Simulation summary

Calculations on an Al_Ge-O_i pair in Ge (germanium) (at the measured lattice, charge -1) with r²SCAN (remark: such values missed their lab check; one k-point can split like atoms by about 0.3 eV) yield an initial-state Ge 2p binding-energy shift from the perfect crystal (mean over 2 atoms 4.1 Å from the defect's centre) of -0.12 eV, an initial-state Ge 2p binding-energy shift from the perfect crystal (one atom 4.4 Å from the defect's centre) of -0.41 eV and an initial-state Ge 2p binding-energy shift from the perfect crystal (mean over 2 atoms 4.5 Å from the defect's centre) of -0.26 eV.
With r²SCAN, we obtain for a F_i center in zinc blende SiGe (an ordered alloy, charge +1) (remark: such values missed their lab check; metastable, as the same atoms form a lower defect; one k-point can split like atoms by about 0.3 eV) an initial-state Ge 2p binding-energy shift from the perfect crystal (one atom 2.0 Å from the defect's centre) of 1.23 eV, an initial-state Ge 2p binding-energy shift from the perfect crystal (one atom 3.1 Å from the defect's centre) of 0.18 eV, an initial-state Ge 2p binding-energy shift from the perfect crystal (mean over 2 atoms 3.2 Å from the defect's centre) of 0.20 eV, an initial-state Ge 2p binding-energy shift from the perfect crystal (mean over 2 atoms 4.0 Å from the defect's centre) of 0.33 eV, an initial-state Ge 2p binding-energy shift from the perfect crystal (mean over 2 atoms 4.1 Å from the defect's centre) of 0.32 eV and an initial-state Ge 2p binding-energy shift from the perfect crystal (mean over 2 atoms 4.2 Å from the defect's centre) of 0.32 eV.
Calculations on a V_O center in alpha-quartz germania (space group P3121) (charge 0) with r²SCAN (remark: such values missed their lab check) yield an initial-state Ge 2p binding-energy shift from the perfect crystal (one atom 1.4 Å from the defect's centre) of 0.15 eV, an initial-state Ge 2p binding-energy shift from the perfect crystal (one atom 1.5 Å from the defect's centre) of 0.16 eV, an initial-state O 1s binding-energy shift from the perfect crystal (one atom 2.5 Å from the defect's centre) of -0.05 eV, an initial-state O 1s binding-energy shift from the perfect crystal (one atom 2.6 Å from the defect's centre) of 0.02 eV, an initial-state O 1s binding-energy shift from the perfect crystal (one atom 2.7 Å from the defect's centre) of -0.04 eV and an initial-state O 1s binding-energy shift from the perfect crystal (one atom 2.8 Å from the defect's centre, the lower in value of 2 sorts there) of -0.21 eV.